Computed values

[rev-vdW-DF2] HCOOH* → HCOO* + H* on acac-precovered Ru(0001) (2.5 acac/nm²), 1.59 nm² cell, acac: acetylacetonate: O–H distance in the transition state, breaking bond = 1.32 Å, ν‡ (magnitude of the imaginary frequency, fixed slab) = 1089 cm-1, net Bader charge of the adsorbate at the transition state = -0.36 e, E_ZPE(TS) − E_ZPE(IS) = -0.18 eV